{"formula": "hydrogen-passivated Si₀.₅Ge₀.₅(100)-2×1 surface with a single H bonded to every dimer atom", "case": "etch step (*Ge)2GeH2 → the surface without it + GeH2(g) (GeH2 leaving; once the site has reacted with 1 H2), 1.22 nm² cell", "xc": "r2SCAN+rVV10", "remark": "its k-points omit Γ, so the gap may be too wide; one random arrangement of the alloy", "theoretical energy gap Eg of the thin slab with its surface states prior to the reaction [eV]": 1.75, "theoretical E_LUMO − E_HOMO of the reacted thin slab (surface states counted, any gas product removed) [eV]": 0.67}
{"formula": "bare β-Si3N4(0001)", "case": "reaction Ti(NMe2)3* → Ti(NMe2)2* + NMe2* (further dissociation; following Ti(NMe2)4 → Ti(NMe2)3* + NMe2*; the grafted Ti is bonded to three N of the surface), 1.50 nm² cell", "xc": "HSE06-D3(BJ)//r2SCAN+rVV10", "theoretical thin-slab band gap including surface states with the products adsorbed [eV]": 2.09}
{"formula": "α-cristobalite SiO₂ cut along the (101) plane and hydroxylated to 4.9 Q³ Si–OH groups per nm²", "case": "etch step (*NH)SiF(CH3)2 + HF(g) → *NH2 + SiF2(CH3)2(g) (HF breaking the last Si-N back bond), 1.63 nm² cell", "xc": "r2SCAN+rVV10", "theoretical energy gap Eg of the thin slab with its surface states prior to the reaction [eV]": 6.01, "theoretical E_LUMO − E_HOMO of the reacted thin slab (surface states counted, any gas product removed) [eV]": 6.04}
{"formula": "H-terminated Si(110) (one H per surface Si atom)", "case": "etch step (*Si)SiF3 + F2(g) → *SiF + SiF4(g) (F2 breaking the last Si-Si back bond; once the site has reacted with 2 HF), 1.25 nm² cell", "xc": "HSE06-D3(BJ)//r2SCAN+rVV10", "remark": "its k-points omit Γ, so the gap may be too wide; may include the relief of strain in an etched pit", "theoretical E_LUMO − E_HOMO of the reacted thin slab (surface states counted, any gas product removed) [eV]": 2.53, "highest occupied eigenvalue of the reacted slab, referenced to the vacuum level, with no gas-phase products present [eV]": -5.64, "lowest unoccupied energy level of the slab relative to vacuum after the reaction step and removal of any gaseous product [eV]": -3.12}